1. baddeleyite-type hafnium oxide, Hf-site Bi, total magnetization (μB): 1 for q = 0, 0 for q = -1: HISS (remark: one charge is never the lowest (negative U)) generalised configuration coordinate offset ΔQ between the 0 and -1 charge states 1.51 amu^½ Å, max. atomic displacement, 0/-1 0.14 Å